Simulation summary

| crystal | system | method | remark | core-level shift (CLS) of Si 2p from its mean binding energy at interior sites of the silicon layer [eV] |
|---|---|---|---|---|
| SiO2 on (001) silicon (model 3) | Si atom (bonded to 1 O at 1.64 Å and 3 Si at 2.32 to 2.34 Å; 2.4 Å into the Si from the interface) in a stack | r2SCAN ΔSCF on HSE06 geometries | atoms' shifts narrowly missed their lab check; one small model of the interface; the frozen core made Si's shifts 12% too large in test molecules | 0.53 |